Nb$_3$Si$_2$ (1 0 0) surface (space group P4/mbm), slab thickness = 10.1 Å by HSE06 → theoretical band-gap energy 0.00 eV